First-principles data

formula	space group	system	functional	remark	result
rhombohedral scandium iodide	R-3	n-type carriers	r2SCAN + SOC	-	Seebeck coefficient at 300 K (doping 1e+18 per cm³) -738 μV/K; Seebeck coefficient at 300 K (doping 1e+19 per cm³) -539 μV/K; Seebeck coefficient at 300 K (doping 1e+20 per cm³) -342 μV/K; Seebeck coefficient at 300 K (doping 1e+21 per cm³) -151 μV/K
rhombohedral Mg2TeS	R3m	-	r2SCAN+rVV10 and r2SCAN	-	largest shear thickness coupling k2 2.8 %; largest clamped film e31f 0.22 C/m²; largest harvesting figure 0.79 GPa
ZrOTe	P4/nmm	holes	r2SCAN + SOC	The undoped crystal's own electrons and holes change the coefficient by 10 μV/K or more up to 10¹⁸ per cm³ at 600 K and up to 10¹⁹ at 900 K, and the second set's often at heavier doping and lower temperature too. Those values hang on the gap, and on giving electrons and holes the same relaxation time. r2SCAN usually makes a gap too narrow. HSE06 gives these bands a gap of 1.03 eV	Seebeck coefficient at 600 K (doping 1e+18 per cm³) 520 μV/K; Seebeck coefficient at 600 K (doping 1e+19 per cm³) 383 μV/K; Seebeck coefficient at 600 K (doping 1e+20 per cm³) 218 μV/K; Seebeck coefficient at 600 K (doping 1e+21 per cm³) 97 μV/K
triclinic strontium zirconium nitride (Sr4ZrN4)	P-1	for T = 300 K	r²SCAN	-	lattice thermal conductivity 3.0 W/(m K); isotopically pure lattice thermal conductivity 3.0 W/(m K); lattice thermal conductivity in 100 nm grains 2.1 W/(m K); lattice thermal diffusivity 1.7 mm²/s; isochoric heat capacity 1.81 MJ/(m³ K); heat capacity weighted anharmonic linewidth percent of frequency 3.0
monoclinic barium niobium nitride (Ba2NbN3)	C2/c	for T = 300 K	r²SCAN	-	lattice thermal conductivity 1.9 W/(m K); isotopically pure lattice thermal conductivity 1.9 W/(m K); lattice thermal conductivity in 100 nm grains 1.5 W/(m K); lattice thermal diffusivity 1.1 mm²/s; isochoric heat capacity 1.70 MJ/(m³ K); heat capacity weighted anharmonic linewidth percent of frequency 2.9
orthorhombic barium iridium oxide (Ba4Ir3O10)	Cmce	-	r²SCAN	-	magnetisation 0.046 T; spin polarisation at Fermi level -97 %
Ca2ZrSnN4	P2/m	-	r²SCAN	-	strongest infrared line 284 cm-1; strongest infrared line's intensity 4123 km/mol; total infrared intensity 13831 km/mol; highest polar longitudinal frequency 617 cm-1
Li2B10H10	P6422	at 300 K	r²SCAN	-	frequency below which heat is carried (50%) 50 cm-1; frequency below which heat is carried (90%) 87 cm-1
triclinic zinc iron tin oxide (ZnFeSn2O6)	P1	-	r2SCAN+U and HSE06	-	largest shear thickness coupling k2 10.3 %; largest clamped film e31f 0.93 C/m²; largest harvesting figure 7.3 GPa
Zn2Sn2SbAs3	C2	-	HSE06 + SOC	-	undoped Seebeck coefficient (best conducting, 300 K) -342 μV/K; undoped Seebeck coefficient (best conducting, 600 K) -220 μV/K; undoped Seebeck coefficient (best conducting, 900 K) -154 μV/K; undoped Seebeck coefficient (second, 300 K) -599 μV/K; undoped Seebeck coefficient (second, 600 K) -299 μV/K; undoped Seebeck coefficient (second, 900 K) -202 μV/K
orthorhombic hafnium diarsenide	Pnma	-	r2SCAN + SOC	The undoped crystal's own electrons and holes change the coefficient by 10 μV/K or more up to 10²⁰ per cm³ at 300 K, up to 10²⁰ at 600 K and up to 10²¹ at 900 K, and the second set's often at heavier doping and lower temperature too. Those values, of which some even have their sign reversed, hang on the overlap, and on giving electrons and holes the same relaxation time. r2SCAN can close a real gap	undoped Seebeck coefficient (a, 300 K) -40 μV/K; undoped Seebeck coefficient (a, 600 K) -54 μV/K; undoped Seebeck coefficient (a, 900 K) -58 μV/K; undoped Seebeck coefficient (b, 300 K) 15 μV/K; undoped Seebeck coefficient (b, 600 K) 27 μV/K; undoped Seebeck coefficient (b, 900 K) 31 μV/K
low-temperature monoclinic bismuth phosphate	-	positive charge carriers (holes)	HSE06 + SOC	-	Seebeck coefficient at 900 K (doping 1e+18 per cm³) 821 μV/K; Seebeck coefficient at 900 K (doping 1e+19 per cm³) 623 μV/K; Seebeck coefficient at 900 K (doping 1e+20 per cm³) 425 μV/K; Seebeck coefficient at 900 K (doping 1e+21 per cm³) 232 μV/K
SrCu2(BO3)2	I-42m	-	r²SCAN	-	mean on site force constant (Sr) 100 N/m; mean on site force constant (Cu) 255 N/m; mean on site force constant (B) 625 N/m; mean on site force constant (O) 331 N/m
rhombohedral SrCo3(CO3)4	R3	-	r2SCAN+U	-	vibrational free energy (50 K) 102 meV/atom; vibrational free energy (100 K) 100 meV/atom; vibrational free energy (200 K) 92 meV/atom; vibrational free energy (298 K) 77 meV/atom; vibrational free energy (600 K) 1 meV/atom; vibrational free energy (1000 K) -149 meV/atom
monoclinic calcium lead uranium oxide (CaPb2UO6)	P2_1/c	-	r²SCAN	-	electronic permittivity 5.18; ionic permittivity 32.5; refractive index 2.28; birefringence 0.118; reflectance below the gap 0.152; electronic polarisability 21.9 Å³ per formula unit
orthorhombic intermetallic Ba2CaBi2	Cmc2_1	-	r2SCAN and r2SCAN+rVV10	-	largest Pockels coefficient 4.28 pm/V; largest n3r 102 pm/V; largest n3r over the permittivity along the field 6.71 pm/V
rhombohedral Bi2GeS4	R-3m	positive charge carriers (holes)	HSE06 + SOC	-	Seebeck coefficient at 600 K (doping 1e+18 per cm³) 688 μV/K; Seebeck coefficient at 600 K (doping 1e+19 per cm³) 498 μV/K; Seebeck coefficient at 600 K (doping 1e+20 per cm³) 306 μV/K; Seebeck coefficient at 600 K (doping 1e+21 per cm³) 141 μV/K
cubic perovskite RbPbCl3	Pm-3m	holes	r2SCAN + SOC	-	highest power factor over relaxation time (300 K) 1.6 ×10¹⁰ W/(m K² s); highest power factor over relaxation time (600 K) 4.4 ×10¹⁰ W/(m K² s); highest power factor over relaxation time (900 K) 9.1 ×10¹⁰ W/(m K² s)
monoclinic Cu2HgSnSe2S2	C2	positive charge carriers (holes)	r2SCAN + SOC	The undoped crystal's own electrons and holes change the coefficient by 10 μV/K or more up to 10¹⁹ per cm³ at 300 K, up to 10²⁰ at 600 K and up to 10²⁰ at 900 K, and the second set's often at heavier doping and lower temperature too. Those values, of which some even have their sign reversed, hang on the gap, and on giving electrons and holes the same relaxation time. r2SCAN can close a real gap. HSE06 gives these bands a gap of 0.49 eV	highest power factor over relaxation time (300 K) 14 ×10¹⁰ W/(m K² s); highest power factor over relaxation time (600 K) 39 ×10¹⁰ W/(m K² s); highest power factor over relaxation time (900 K) 61 ×10¹⁰ W/(m K² s)
tetragonal strontium silver oxide (SrAg2O4)	I4_1/a	for T = 600 K	r²SCAN	-	cubic forces at classical thermal displacements percent of harmonic 23; four phonon percent of heat carrying phonons scattering 9; tunnelling percent of conductivity 6
monoclinic InB3O6	C2	positive charge carriers (holes)	r2SCAN + SOC	-	Seebeck coefficient at 300 K (doping 1e+18 per cm³) 635 μV/K; Seebeck coefficient at 300 K (doping 1e+19 per cm³) 437 μV/K; Seebeck coefficient at 300 K (doping 1e+20 per cm³) 245 μV/K; Seebeck coefficient at 300 K (doping 1e+21 per cm³) 87 μV/K
orthorhombic lead selenide	Cmcm	n-type carriers	HSE06 + SOC	-	highest power factor over relaxation time (300 K) 16 ×10¹⁰ W/(m K² s); highest power factor over relaxation time (600 K) 54 ×10¹⁰ W/(m K² s); highest power factor over relaxation time (900 K) 94 ×10¹⁰ W/(m K² s)
LaAlIrO6	P-31c	-	r²SCAN	-	energy above hull 16 meV/atom; cohesive energy 5.84 eV/atom; density 6.53 g/cm³; formation energy with spin-orbit coupling -2.325 eV/atom; cohesive energy with spin-orbit coupling 5.76 eV/atom
triclinic selenium disulfide	P1	-	r2SCAN+rVV10 and r2SCAN	signs depend on the cell's orientation	piezoelectric strain coefficient (d21) -2.9 pC/N; piezoelectric strain coefficient (d22) 8.1 pC/N; piezoelectric strain coefficient (d23) -2.4 pC/N; piezoelectric strain coefficient (d24) -1.7 pC/N; piezoelectric strain coefficient (d25) -3.3 pC/N; piezoelectric strain coefficient (d26) 6.6 pC/N
Al(IO3)3	P63	-	r²SCAN	-	elastic constant (C11) 92.0 GPa; elastic constant (C12) 20.4 GPa; elastic constant (C13) 30.9 GPa; elastic constant (C33) 38.5 GPa; elastic constant (C44) 27.5 GPa
monoclinic magnesium nickel oxide (Mg2Ni3O8)	C2/m	for T = 300 K	r2SCAN+U	-	cubic forces at classical thermal displacements percent of harmonic 13; four phonon percent of heat carrying phonons scattering 5; tunnelling percent of conductivity 1
Ca3Ir(CN)3	P63/m	-	r²SCAN	-	highest polar longitudinal frequency 1808 cm-1
orthorhombic calcium hafnium oxide (Ca2HfO4)	Pbam	-	r²SCAN	-	Frohlich coupling (hole) 5.1; Frohlich coupling (electron) 2.5
SrCuP2O7	P21/c	at 600 K	r²SCAN	-	median free path (heat carriers) 11 nm; median speed (heat carriers) 3.0 km/s; median lifetime (heat carriers) 2.6 ps
orthorhombic yttrium aluminum silicide (YAlSi)	Cmcm	-	r²SCAN	-	electron phonon coupling lambda 0.27; three lowest branches share of lambda 21 %; superconducting temperature 0.00 K; superconducting temperature anisotropic 0.00 K; Sommerfeld coefficient with phonon enhancement 2.5 mJ/(K² mol of formula units); states of both spins at Fermi level 0.28 per eV per atom
orthorhombic PtGeSe	Pca2_1	-	r²SCAN	-	mean longitudinal polar phonon 26 meV
tetragonal actinium nickel oxide (Ac2NiO4)	I4/mmm	-	r2SCAN+U	-	isochoric specific heat at 298 K 0.259 J/(g K)